First-principles data

| compound | system | functional | remark | shortest W-W distance within the cluster [Å] | shortest distance to a surface H atom [Å] | net Bader charge on the cluster [e] | net Hirshfeld spin moment on the cluster [μB] | adhesion energy against the free cluster frozen in this shape (positive if bound) [eV] |
|---|---|---|---|---|---|---|---|---|
| W_6 adsorbed on TMS-functionalized α-cristobalite SiO₂(101) (2.4 O-TMS and 2.4 OH groups per nm²) | energetically preferred 3D or upright adsorption geometry | r2SCAN+rVV10 | may include a change of the surface itself; an atom lies within the surface | 2.40 | 2.20 | 0.47 | 1.6 | 2.92 |